compound	symmetry	functional	result
La2Pt4GaAs3	P-4m2	r2SCAN	average atomic basin volume of lanthanum from Bader analysis 21.1 Å^3; average atomic basin volume of platinum from Bader analysis 21.9 Å^3; average atomic basin volume of gallium from Bader analysis 14.0 Å^3; average atomic basin volume of arsenic from Bader analysis 17.5 Å^3
Cu4Au4Sn	I4/m	r2SCAN	V_zz at the Cu nucleus 2.41 ×10²¹ V/m²; η_Q(Cu) 0.04; abs(C_Q) for Cu 12.8 MHz; highest nuclear quadrupole resonance frequency of copper 6.42 MHz; V_zz at the Sn nucleus -1.58 ×10²¹ V/m²; η_Q(Sn) 0.00
Y2Pd4ZnAl3	P-4m2	r2SCAN	real part of the dielectric function at 633 nm -11; imaginary part of the dielectric function at 633 nm 8.3
Sc3AgGa12	P4/mmm	r2SCAN	Sc 3d orbital occupancy per atom 2.1; mean energy of the filled scandium 3d states measured from the Fermi level -2.32 eV; Ag 4d orbital occupancy per atom 9.7; mean energy of the filled silver 4d states measured from the Fermi level -5.65 eV; Ga 4s orbital occupancy per atom 1.1; mean energy of the filled gallium 4s states measured from the Fermi level -6.30 eV